LDA gives cadmium on the silver site (CdAg) in trigonal NiAgCu2In2 [P3m1] (1 in 6) a DOS within ~0.4 eV of EF of 0.335 states/eV per atom.
BEEF-vdW predicts that the (010) surface of CdZnO2 [Cmc21] (12.6 Å film) (remark: doubtful: it includes the strain energy of another functional's geometry) has a specific surface energy of 1.06 J m-2.
PBEsol predicts that sulfur on the selenium site (SSe) in antifluorite Na2Se (1 in 8) has a calculated largest eigenvalue gap in the neighborhood of the Fermi level of 2.028 eV and a calculated gap between the highest occupied and lowest unoccupied levels of 2.028 eV.
LDA gives AlB2-type TiB2 a DOS within ~0.4 eV of EF of 0.145 states/eV per atom.